Task: estimate the SevenNet-0 (machine-learned potential) result for rhombohedral manganese selenide MnSe (R-3m, no. 166) (+2% isotropic strain within the (11-20) plane).
Answer: highest zone-centre vibration of the computed cell 192.3 cm⁻¹, energy relative to the unstrained cell 6.455 meV/atom and mean in-plane stress, positive in tension 2.514 GPa

Task: estimate the DFT (PBEsol) result for orthorhombic gold copper oxide AuCuO (Cmme, no. 67) (lattice fixed to that of AgCuO) (remark: doubtful).
Answer: highest zone-centre vibration of the computed cell 649.6 cm⁻¹

Q: What does DFT (PBEsol) give for rhombohedral cesium strontium fluoride CsSrF3 (R-3c, no. 167)?
A: The highest zone-centre vibration of the computed cell is 418.2 cm⁻¹.

Q: What does PET-OMat-S (machine-learned potential) give for rhombohedral thallium manganese oxide TlMnO3 (R3c, no. 161)?
A: The highest zone-centre vibration of the computed cell is 502.1 cm⁻¹.

Q: What does PET-OMat-S (machine-learned potential) give for tetragonal barium lithium tin selenide BaLi2SnSe4 (P-42c, no. 112)?
A: The highest zone-centre vibration of the computed cell is 353.9 cm⁻¹ and the energy relative to the I-42m order is 148.4 meV/atom.

Q: What does MACE-MPA-0 (machine-learned potential) give for CsCdI2Br (C2)?
A: The highest zone-centre vibration of the computed cell is 134.3 cm⁻¹ and the energy relative to the Pmmm order is -1.062 meV/atom.

Task: estimate the SevenNet-0 (machine-learned potential) result for hexagonal sodium niobium oxide NaNbO2 (P-6m2, no. 187).
Answer: highest zone-centre vibration of the computed cell 596.7 cm⁻¹ and energy relative to the P63/mmc order 535.6 meV/atom

Task: estimate the SevenNet-l3i5 (machine-learned potential) result for tetragonal SnHfSrBaO6 (P4/n, no. 85).
Answer: highest zone-centre vibration of the computed cell 777.2 cm⁻¹ and energy relative to the I-4 order -1.759 meV/atom

Q: What does PET-OMat-S (machine-learned potential) give for tetragonal manganese nickel silicide MnNi2Si (P4_2/mmc, no. 131) (remark: not the ground state)?
A: The highest zone-centre vibration of the computed cell is 391.8 cm⁻¹ and the energy relative to the Fm-3m order is 86.84 meV/atom.

Task: estimate the MACE-MPA-0 (machine-learned potential) result for fcc Ru.
Answer: highest zone-centre vibration of the computed cell 146.3 cm⁻¹

Task: estimate the PET-OMat-S (machine-learned potential) result for SrAl3Ga (Cccm).
Answer: highest zone-centre vibration of the computed cell 354.0 cm⁻¹ and energy relative to the I-4m2 order -2.987 meV/atom

Task: estimate the DFT (PBE) result for Hf2N2O (Cmc21) (on the lattice of Ti2N2O).
Answer: highest zone-centre vibration of the computed cell 844.3 cm⁻¹

Task: estimate the DFT-LDA result for tetragonal barium palladium oxide BaPdO2 (P4/mmm, no. 123).
Answer: highest zone-centre vibration of the computed cell 603.3 cm⁻¹

Q: What does DFT (PBE) give for cubic perovskite TlNiF3 (Pm-3m)?
A: The highest zone-centre vibration of the computed cell is 405.3 cm⁻¹ and the largest spin moment on one atom is 1.623 μB.

Q: What does DFT (PBEsol) give for tetragonal SnZrSrBaO6 (P4/nmm, no. 129)?
A: The highest zone-centre vibration of the computed cell is 803.4 cm⁻¹ and the energy relative to the F-43m order is -3.155 meV/atom.

Q: What does SevenNet-l3i5 (machine-learned potential) give for B2 CdAu (Pm-3m)?
A: The highest zone-centre vibration of the computed cell is 98.14 cm⁻¹.

Q: What does PET-MAD-S 1.6 (machine-learned potential) give for monoclinic In2TeS (P2_1/m, no. 11)?
A: The highest zone-centre vibration of the computed cell is 294.1 cm⁻¹ and the energy relative to the Fmmm order is -4.408 meV/atom.

Task: estimate the PET-OMAD-S (machine-learned potential) result for hexagonal In (P6/mmm, no. 191).
Answer: highest zone-centre vibration of the computed cell 121.9 cm⁻¹

Q: What does PET-OMat-S (machine-learned potential) give for a 2D sheet of molybdenum sulfide MoS2?
A: The highest zone-centre vibration of the computed cell is 432.1 cm⁻¹.

Task: estimate the PET-OMAD-S (machine-learned potential) result for monoclinic Cu3PS4 (Pc, no. 7).
Answer: highest zone-centre vibration of the computed cell 451.5 cm⁻¹ and energy relative to the Pmn21 order 122.6 meV/atom

Task: estimate the MACE-MPA-0 (machine-learned potential) result for tetragonal niobium zirconium aluminum nitride NbZrAlN3 (I4mm, no. 107).
Answer: highest zone-centre vibration of the computed cell 590.2 cm⁻¹

Task: estimate the DFT (PBEsol) result for cubic perovskite MgCsF3.
Answer: highest zone-centre vibration of the computed cell 390.2 cm⁻¹

Q: What does SevenNet-l3i5+D3(BJ) (machine-learned potential) give for hexagonal Ga2TeSe (P-6m2, no. 187) (ordering with P-6m2 symmetry, 5% of pairs unlike)?
A: The highest zone-centre vibration of the computed cell is 266.7 cm⁻¹ and the energy relative to the P-6m2 order with 30% unlike pairs is -5.660 meV/atom.

Task: estimate the PET-MAD-S 1.6 (machine-learned potential) result for tetragonal cesium potassium tungsten fluoride CsKWF6 (P4/nmm, no. 129).
Answer: highest zone-centre vibration of the computed cell 625.1 cm⁻¹ and energy relative to the F-43m order -8.115 meV/atom